Simulation summary

## single zirconium adatom at a close-packed step of Rh(100)
RPBE results
energy at the lower step edge relative to the terrace: -0.435 eV